DFT (PBEsol) run on RuCo2Al3 in P4/mmm, neutral missing Ru atom, 24-atom supercell, referenced to the pure elements finished: formation energy E_f = 1.31 eV
MACE-MPA-0 (machine-learned potential) run on PdNiIn2 in Fm-3m, neutral Pd on the Ni site, 32-atom supercell, referenced to the pure elements finished: formation energy E_f = -0.90 eV
r2SCAN meta-GGA run on CuAlTiS4 in Imma, neutral Ti on the Al site, 28-atom supercell, referenced to the pure elements finished: formation energy E_f = -1.17 eV
SevenNet-0+D3(BJ) (machine-learned potential) run on Mg7ZnO8 in P4/mmm, neutral O vacancy (site 3 of 4), 32-atom cell, from the pure elements finished: formation energy E_f = 6.17 eV
r2SCAN meta-GGA run on Ca5InGa2 in Fmmm, neutral In-on-Ca antisite (14-fold site), 32-atom cell, from the pure elements finished: formation energy E_f = -0.22 eV
HSE06 hybrid DFT run on NiTeS2 in R-3m, neutral missing Te atom, 28-atom supercell, referenced to the pure elements (remark: doubtful: it includes the strain energy of another functional's geometry) finished: formation energy E_f = -1.23 eV
DFT-LDA run on Rh2Au3Zn4 in P-3m1, neutral Rh-on-Au antisite (next to 6 Rh and 8 Zn), 36-atom cell, from the pure elements (remark: doubtful: it includes the strain energy of another functional's geometry) finished: formation energy E_f = -0.17 eV
MACE-MPA-0 (machine-learned potential) run on cubic double perovskite Ba2LuBiO6, neutral missing O atom, 30-atom supercell, referenced to the pure elements finished: formation energy E_f = 2.36 eV
MACE-MPA-0 (machine-learned potential) run on MgCd2Zn4S7 in Cm, neutral missing S atom (site 3 of 7), 28-atom supercell, referenced to the pure elements finished: formation energy E_f = 2.89 eV
SevenNet-0 (machine-learned potential) run on Ti3Ni2Si3 in Cmcm, neutral Ni vacancy, 48-atom cell, from the pure elements finished: formation energy E_f = 1.47 eV
r2SCAN+SOC run on Ca3La2 in R-3m, neutral missing La atom, Ca-rich limit, 35-atom supercell (remark: doubtful: it includes the strain energy of another functional's geometry) finished: formation energy E_f = 1.84 eV
MACE-MPA-0 (machine-learned potential) run on In3AlAsSb3 in P3m1, neutral In-on-Sb antisite (site 3 of 3), 32-atom cell, from the pure elements finished: formation energy E_f = 1.07 eV
r2SCAN meta-GGA run on LaPt2Ag3 in P6/mmm, neutral missing La atom, 36-atom supercell, referenced to the pure elements finished: formation energy E_f = 4.97 eV
MACE-MPA-0 (machine-learned potential) run on TaCrGaC in P-6m2, neutral Cr vacancy, 32-atom cell, from the pure elements finished: formation energy E_f = 2.16 eV
DFT (PBEsol) run on Ti3CuAl2 in P2/m, neutral missing Al atom (site 1 of 3), 24-atom supercell, referenced to the pure elements finished: formation energy E_f = 2.88 eV
PET-OMat-S (machine-learned potential) run on Sc6BSe5 in C2/m, neutral Se vacancy (site 3 of 3), 36-atom cell, from the pure elements finished: formation energy E_f = 3.91 eV